First-principles data

SevenNet-0 (machine-learned potential) gives PtAg$_{3}$HgCu$_{3}$ (space group Pmmm) (remark: doubtful: the cell and its end members may not have kept one structure) an E$_{mix}$ (ref. PtHg$_{4}$Cu$_{3}$ and PtAg$_{4}$Cu$_{3}$, both Pmmm) of 2.433 meV atom⁻¹.

PBEsol gives PtAgHg3Cu3 (space group Pmmm) (remark: doubtful: the cell and its end members may not have kept one structure) an E$_{mix}$ (ref. PtHg$_{4}$Cu$_{3}$ and PtAg$_{4}$Cu$_{3}$, both Pmmm) of -7.357 meV atom⁻¹.